Calculated properties

The (10-10) surface plane of La2BaSe3 [P-3m1, No. 164] (11.3 Å slab) was studied in r²SCAN, where its surface energy equals 1.10 J/m2.

The (100) surface of YAsO [Imm2] (5.9 Å film) was studied in HSE (remark: doubtful: it includes the strain energy of another functional's geometry), where its surface energy equals 1.03 J/m2.

Within r²SCAN, the (0001) surface plane of Sn2Ta [P6422, No. 181] (12.3 Å slab) is found to have a surface energy of 1.30 J/m2.

The (1 0 0) surface plane of InPd7 [I4/mmm, No. 139] (9.8 Å slab) was studied in r²SCAN, where its surface energy equals 1.62 J/m2.

Within r²SCAN+SOC, the (0 0 1) surface plane of InRuZr [Cmcm, No. 63] (11.0 Å slab) (remark: doubtful: it includes the strain energy of another functional's geometry) is found to have a surface energy of 1.67 J/m2.

The (11-20) surface plane of AlNiPtCo [R3m, No. 160] (4.0 Å slab) was studied in HSE (remark: doubtful: it includes the strain energy of another functional's geometry), where its surface energy equals 1.54 J/m2.

The (11-20) surface plane of FeTaGe [P63mc, No. 186] (8.1 Å slab) was studied in HSEsol (remark: doubtful: it includes the strain energy of another functional's geometry), where its surface energy equals 1.88 J/m2.

Within WC, the (0 0 1) surface plane of PdAsS [P213, No. 198] (5.9 Å slab) (remark: doubtful: it includes the strain energy of another functional's geometry) is found to have a surface energy of 0.71 J/m2.

Within LDA, the (1 1 1) surface plane of Cu2P [Fm-3m, No. 225] (15.6 Å slab) (remark: doubtful: it includes the strain energy of another functional's geometry) is found to have a surface energy of 0.94 J/m2.

Within r²SCAN, the (11-20) surface plane of AgLiC2 [P-6m2, No. 187] (9.4 Å slab) is found to have a surface energy of 0.32 J/m2.

The (1 1 0) surface plane of half-Heusler PdZrGe [F-43m, No. 216] (4.3 Å slab) was studied in MACE-MPA-0+D3(BJ) (machine-learned potential), where its surface energy equals 1.93 J/m2.

Within r²SCAN+rVV10, the (1 1 0) surface plane of Sc4AsSe4 [I4/m, No. 87] (18.0 Å slab) (remark: doubtful: it includes the strain energy of another functional's geometry) is found to have a surface energy of 1.11 J/m2.

Within LDA, the (1 1 1) surface plane of Sn2NiLa6 [Fm-3m, No. 225] (17.6 Å slab) (remark: doubtful: it includes the strain energy of another functional's geometry) is found to have a surface energy of 0.77 J/m2.

Within HISS, the (11-20) surface plane of Ag2SrTe2 [P-3m1, No. 164] (6.9 Å slab) (remark: doubtful: it includes the strain energy of another functional's geometry) is found to have a surface energy of 0.41 J/m2.

Within HISS, the (11-20) surface plane of BiAlS2 [R-3m, No. 166] (7.0 Å slab) (remark: doubtful: it includes the strain energy of another functional's geometry) is found to have a surface energy of 0.30 J/m2.

Within GGA-PBEsol, the (1 1 1) surface plane of Te [Pm-3m, No. 221] (9.1 Å slab) is found to have a surface energy of 0.47 J/m2.